amorphous In-Ga-Zn oxide (In:Ga:Zn = 1:4:1), O atom (bonded to 2 In and 1 Ga at 1.84 to 2.27 Å), defect-free, quenched sample 5; LAK on r2SCAN geometries (remark: such values missed their lab check; a learned potential made the glass); quadrupole coupling C_Q of ¹⁷O 5.27 MHz
amorphous In-Ga oxide (In:Ga = 1:2), O atom (bonded to 2 In and 2 Ga; 3.32 Å from the defect) at interstitial H (charge +1; as a hydroxyl; nearest metals Ga at 2.3 Å, In at 2.7 Å, Ga at 3.1 Å, In at 3.3 Å and Ga at 3.3 Å); r²SCAN (remark: such values missed their lab check; a learned potential made the glass); quadrupole coupling C_Q of ¹⁷O 1.52 MHz; field-gradient asymmetry η 0.60